crystal	space group	theory	calculated band gap [eV]
V7AlN2	Fm-3m, no. 225	DFT-HSE06	0.00